Calculated properties

CsRbNp2Cu2S6 (Amm2, No. 38) / PBEsol / theoretical density 5.761 g/cm3 / average nearest-neighbor distance 2.533 Å / lattice parameter a 10.07 Å / lattice parameter b 3.920 Å / c 14.78 Å / mean interatomic distance between cesium and its 13 nearest neighbouring atoms 3.666 Å
Ir4NiPd4 (Imm2) / PBEsol / V/N 13.9 Å³ per atom
Zr3Ni4Si2Ge2 (Cm) / r²SCAN / mean interatomic distance between germanium and its 6 nearest neighbouring atoms 2.512 Å / mean interatomic distance between silicon and its 6 nearest neighbouring atoms 2.469 Å
LaYAl2 (P4/mmm, No. 123), Cd replacing Al, 1 in 16 / r²SCAN+SOC / energy of substitution 0.03 eV